## initially bare diamond(100), with symmetric dimers (2×1), after adsorbing 4.0 HF per nm², reaction HF(g) → HF(surface, split or whole), 1.01 nm² surface cell
HSE06//r²SCAN+rVV10 results
remark: r2SCAN+rVV10 missed its lab check on metals; r2SCAN+rVV10's magnetism here may be an artefact
mean ΔE_rxn from zero up to this coverage: -3.21 eV
coverage-averaged reaction energy, 1.0 nm⁻² → this coverage: -3.22 eV

## Si(111)-(2×2) with adatoms and rest atoms, originally bare, with an adsorbed HBr density of 2.0 nm⁻², reaction HBr(g) → HBr(surface, split or whole), 1.53 nm² surface cell
rev-vdW-DF2//r²SCAN+rVV10 results
remark: r2SCAN+rVV10 missed its lab check on metals; a rebuilt layer, which a real surface needn't reach
mean ΔE_rxn from zero up to this coverage: -2.70 eV
coverage-averaged reaction energy, 0.7 nm⁻² → this coverage: -2.64 eV

## Br-covered InP(110) at a coverage of 2.7 Br atoms/nm², starting from the clean surface, reaction HBr(g) → Br(surface) + 1/2 H2(g), 1.47 nm² surface cell
RPBE//r²SCAN+rVV10 results
remark: r2SCAN+rVV10 missed its lab check on metals; a rebuilt layer, which a real surface needn't reach
mean ΔE_rxn from zero up to this coverage: -0.85 eV

## restructured fluorinated hexagonal-La₂O₃(0001) slab with F, after exchanging 3.3 O per nm² for 2 F each, reaction O(surface) + 2 HF(g) → 2 F(surface) + H2O(g), 1.20 nm² surface cell
HSE06//r²SCAN+rVV10 results
remark: not checked against measurements; a rebuilt layer, which a real surface needn't reach; the slab may be too thin
mean ΔE_rxn from zero up to this coverage: -2.12 eV
coverage-averaged reaction energy, 2.5 nm⁻² → this coverage: -2.39 eV

## initially bare (11̄02) surface of α-Al₂O₃ after O → 2 Br exchange at 6.6 O sites per nm², reaction O(surface) + 2 HBr(g) → 2 Br(surface) + H2O(g), 1.22 nm² surface cell
r²SCAN+rVV10 results
remark: not checked against measurements; a rebuilt layer, which a real surface needn't reach
mean ΔE_rxn from zero up to this coverage: -0.41 eV
coverage-averaged reaction energy, 4.1 nm⁻² → this coverage: 0.59 eV

## Br-covered W(110) at a coverage of 7.1 Br atoms/nm², starting from the clean surface, reaction Br(g) → Br(surface), 0.85 nm² surface cell
RPBE//r²SCAN+rVV10 results
remark: r2SCAN+rVV10 missed its lab check
mean ΔE_rxn from zero up to this coverage: -3.01 eV

## initially bare Pd(100), after adsorbing 0.8 Cl per nm², reaction Cl(g) → Cl(surface), 1.21 nm² cell
rev-vdW-DF2//r²SCAN+rVV10 results
remark: r2SCAN+rVV10 missed its lab check; its electronic state is in doubt; r2SCAN+rVV10's magnetism here may be an artefact
mean ΔE_rxn from zero up to this coverage: -3.50 eV

## initially bare α-quartz SiO2(0001), closed by siloxane bridges, after replacing 7.0 O per nm² by 2 Cl each, reaction O(surface) + 2 HCl(g) → 2 Cl(surface) + H2O(g), 1.44 nm² cell
RPA@PBEsol//r²SCAN+rVV10 results
remark: not checked against measurements; a rebuilt layer, which a real surface needn't reach
mean ΔE_rxn from zero up to this coverage: 0.07 eV

## OH/H-terminated Ge(100)-(2×1), one OH and one H per dimer with the OH all on one side of the row, with 0.8 OH per nm² replaced by Cl, reaction OH(surface) + HCl(g) → Cl(surface) + H2O(g), 1.28 nm² surface cell
RPA@PBEsol//r²SCAN+rVV10 results
remark: r2SCAN+rVV10 missed its lab check on metals
mean ΔE_rxn from zero up to this coverage: -0.60 eV

## HF-adsorbed anatase TiO₂(001) (7.0 HF/nm², initially bare), reaction HF(g) → HF(surface, split or whole), 1.28 nm² surface cell
r²SCAN+rVV10 results
remark: not checked against measurements; a rebuilt layer, which a real surface needn't reach; the starting surface has a lower form
mean ΔE_rxn from zero up to this coverage: -1.72 eV
coverage-averaged reaction energy, 5.5 nm⁻² → this coverage: -1.28 eV

## F-covered AlN(101̄0) at a coverage of 6.5 F atoms/nm², starting from the clean surface, reaction HF(g) → F(surface) + 1/2 H2(g), 0.93 nm² surface cell
RPBE//r²SCAN+rVV10 results
remark: not checked against measurements; a rebuilt layer, which a real surface needn't reach
mean ΔE_rxn from zero up to this coverage: -1.63 eV

## rearranged form of bare β-Si3N4(0001), after adsorbing 9.3 Cl per nm², reaction Cl(g) → Cl(surface), 1.50 nm² cell
rev-vdW-DF2//r²SCAN+rVV10 results
remark: not checked against measurements; a rebuilt layer, which a real surface needn't reach; its edge-sharing tetrahedra may be unusually reactive
mean ΔE_rxn from zero up to this coverage: -3.01 eV

## initially bare Al(100), after adsorbing 18.9 S per nm², reaction H2S(g) → S(surface) + H2(g), 1.27 nm² cell
rev-vdW-DF2//r²SCAN+rVV10 results
remark: r2SCAN+rVV10 missed its lab check; a rebuilt layer, which a real surface needn't reach
mean ΔE_rxn from zero up to this coverage: -1.84 eV

## initially bare rutile GeO2(110), after replacing 3.7 O per nm² by 2 Br each, reaction O(surface) + 2 HBr(g) → 2 Br(surface) + H2O(g), 1.07 nm² cell
RPBE//r²SCAN+rVV10 results
remark: not checked against measurements; a rebuilt layer, which a real surface needn't reach; sensitive to the slab's thickness; this coverage is unstable against its neighbours, or a lower structure was missed
mean ΔE_rxn from zero up to this coverage: -0.15 eV
coverage-averaged reaction energy, 2.8 nm⁻² → this coverage: -0.22 eV

## F-covered Rh(111) at a coverage of 24.1 F atoms/nm², starting from the clean surface, reaction HF(g) → F(surface) + 1/2 H2(g), 0.75 nm² surface cell
rev-vdW-DF2//r²SCAN+rVV10 results
remark: r2SCAN+rVV10 missed its lab check; a rebuilt layer, which a real surface needn't reach; r2SCAN+rVV10's magnetism here may be an artefact
mean ΔE_rxn from zero up to this coverage: 0.61 eV

## Cl-for-H exchanged 4H-SiC(0001) (1.0 per nm²) starting from one H on every top Si, reaction H(surface) + 1/2 Cl2(g) → Cl(surface) + 1/2 H2(g), 0.98 nm² surface cell
RPBE//r²SCAN+rVV10 results
remark: r2SCAN+rVV10 missed its lab check on metals; on the hexagonally stacked one of this polytype's two terraces
mean ΔE_rxn from zero up to this coverage: -1.53 eV